Simulation summary

| formula | space group | system | method | remark | result |
|---|---|---|---|---|---|
| Al3Ti(213) slab | I4/mmm, no. 139 | outer planes as cut: Ti/Al/Al/Al at depths of 0.0/0.4/0.7/1.1 Å, axes: 3.8 × 3.8 × 8.6 Å | optB88-vdW//rev-vdW-DF2 | not checked against measurements | work function φ 3.88 eV |
| low-density amorphous structure of InGaZnO4 at 5.53 grams per cubic centimetre | - | In atom (bonded to 5 O at 2.05 to 2.30 Å), quenched sample no. 2, free of defects | DFT (r2SCAN) | such values missed their lab check, which had only other elements; a learned potential made the glass | ¹¹⁵In quadrupole coupling C_Q (eQV_zz/h) -208 MHz; EFG tensor asymmetry 0.79 |
| Si–Si bond breaking by HF attack on Si(SiH3)2F-SiH3 in water (cluster model for Si) | - | 3 additional explicit water molecules, 1 M etchant, associative mechanism | ωB97M-V/C-PCM//B3LYP-D4 | this method missed its lab check; the change with temperature is unreliable; the vibrations don't confirm a saddle | log₁₀(k_TST/s⁻¹) per bond (80 °C, [etchant] = 1 M) -3.2 |
| amorphous multicomponent oxide with In, Ga and Zn cations in a mole ratio of 2:1:1 | - | O atom (bonded to 2 In and 1 Ga; 2.97 Å from the defect) at an O vacancy holding one H (charge -1; as H on metal; the missing O was bonded to 3 In and 1 Ga; nearest metals In at 1.8 Å, In at 2.4 Å, Ga at 2.6 Å, In at 3.5 Å and In at 3.6 Å) | DFT (r2SCAN) | not checked against measurements; a learned potential made the glass; it may ionize in a larger cell; metals trap two of the electrons, and in HSE06 such forms are almost never as stable as charge +1; includes a lasting rearrangement of the glass; without the cell's charged background, about 0.2 eV higher per unit of positive charge; with the core hole its sign may differ | O 1s XPS binding energy shift (initial-state approximation) referenced to the mean of all O sites in the defect-free film 0.09 eV; initial-state O 1s core-level binding energy shift relative to the same atom in the defect-free structure 0.08 eV |